Calculated properties

crystal, space group, case, method, V/N [Å3/atom]
ordered Sn0.125Si0.875, R3m, under biaxial strain of -1% in the (0001) plane, GFN1-xTB (tight binding), 22.7
Ga2InBP4, P3m1, -, PET-OMat-S (machine-learned potential), 19.8